Calculated properties

rev-vdW-DF2 run on amorphous SiO2 with a surface OH density of 4.1 nm⁻², band of the skeletal bend at N bonded to two C and Hf (mixed with the skeletal bend at Hf bonded to five C, two N and O; one mode per cell) at the reacting site before the step O-H* + O-Hf(C5H5)(NMe2)2* → (O)2Hf(C5H5)(NMe2)* + HNMe2 (earlier: HfCp(NMe2)3 binds at O-H and loses NMe2 as HNMe2), cell area 1.5 nm² (remark: not checked against measurements; one small patch, and a learned potential made the glass; less sure, as it couples to atoms that were held) finished: infrared intensity per cell for polarization perpendicular to the surface = 2.9 km/mol
rev-vdW-DF2 run on H-terminated Si(110) (apart from the reaction site), band of the symmetric Si-H stretch of SiH2 bonded to C and Si (one mode per cell) at the reacting site before the step SiH2CH3* → SiH* + CH4(g) (at two bonded surface atoms (Si-SiH2CH3 and Si-H)), cell area 1.3 nm² (remark: not checked against measurements) finished: infrared intensity per cell for polarization perpendicular to the surface = 5.3 km/mol
rev-vdW-DF2 run on OH-covered monoclinic HfO2(-111) (2.3 terminal OH nm⁻², 2.3 bridging OH nm⁻²), band of the O-H stretch of OH bonded to two Hf (one mode per cell) at the reacting site after the step OH* + EtSH → SEt* + H2O, cell area 1.3 nm² (remark: not checked against measurements; the product may have lower forms) finished: infrared intensity per cell for polarization perpendicular to the surface = 10 km/mol
DFT-PBEsol run on β-Si3N4(0001) covered with NH2 (6.0 nm⁻²) and NH (6.0 nm⁻²), band of the bend of NH bonded to two Si (the higher in wavenumber of 2 such; 3 modes per cell) at the reacting site after the step N-H* + SiH2I2 → N-SiH2I* + HI, cell area 1.5 nm² (remark: not checked against measurements; the product may have lower forms) finished: infrared intensity per cell for polarization perpendicular to the surface = 110 km/mol
DFT-PBEsol run on hydroxylated bixbyite In2O3(111) surface with 3.4 bridging OH/nm², band of the skeletal bend at Mo bonded to Cl and three O (mixed with the skeletal bend at In bonded to six O; 3 modes per cell) at the reacting site after the step O-H* + MoO2Cl2 → O-MoO2Cl* + HCl, cell area 1.8 nm² (remark: not checked against measurements; noisy force constants; the product may have lower forms; rough, from few k-points) finished: I_IR per cell (in-plane, x + y) = 47 km/mol
DFT-PBEsol run on hydroxylated α-Al2O3(0001) surface with 15.3 bridging OH groups per nm², band of the bend of CH bonded to two C and Hf (mixed with the C-C stretch of CH bonded to two C and Hf; the highest in wavenumber of 8 such; one mode per cell) at the reacting site after the step O-H* + Hf(MeCp)2Me(OMe) → O-Hf(MeCp)2(OMe)* + CH4, cell area 1.4 nm² (remark: not checked against measurements; the product may have lower forms; rough, from few k-points) finished: I_IR per cell (in-plane, x + y) = 2.6 km/mol
DFT-PBEsol run on H-covered Ge(001)-2×1, with its top layer of Si, band of the antisymmetric stretch of H bonded to two Si (one mode per cell) at the reacting site after the step H* + H* → H2(g) (with both atoms from the first of two neighbouring top atoms that aren't dimerised (SiH-H and SiH-H); each site atom also has an outer H), cell area 2.6 nm² (remark: not checked against measurements; the product may have lower forms) finished: infrared intensity per cell for polarization perpendicular to the surface = 2.5 km/mol
r2SCAN+rVV10 run on (11-20)-oriented 4H-SiC with hydrogen surface termination outside the reaction site, band of the rock of SiH3 bonded to C (mixed with the motion of the slab's own bonds; the lower in wavenumber of 2 such; one mode per cell) at the reacting site after the step SiH4(g) → SiH3* + H* (at two bonded surface atoms (bare Si and bare C)), cell area 1.1 nm² (remark: not checked against measurements; the product may have lower forms; less sure, as it couples to atoms that were held) finished: infrared intensity per cell for polarization perpendicular to the surface = 0.9 km/mol
rev-vdW-DF2 run on bare ruthenium (0001) substrate, band of the up-and-down vibration of H bonded to three Ru (one mode per cell) at the reacting site before the step F* + H* → HF (earlier: HF dissociates at a bond to H), cell area 1.0 nm² (remark: not checked against measurements) finished: infrared intensity per cell for polarization perpendicular to the surface = 0.4 km/mol
rev-vdW-DF2 run on hydroxylated rutile SnO2(110), with 4.7 terminal OH and 4.7 bridging OH per nm², band of the bend of OH bonded to two Sn (the lower in wavenumber of 2 such; 6 modes per cell), cell area 1.3 nm² (remark: not checked against measurements) finished: infrared intensity per cell for polarization perpendicular to the surface = 100 km/mol